4H-silicon carbide, point defect Cl_C, 4H, hexagonal C site, charge state -1; PBEsol (remark: from a small supercell, whose images affect the defect strongly); smallest eigenvalue of the on-site force-constant matrix of Cl 6.4 eV/Å²; intermediate principal value of the onsite force-constant tensor Φii of the chlorine atom 10.6 eV/Å²; Cl self-force constant along the stiffest principal axis 11.4 eV/Å²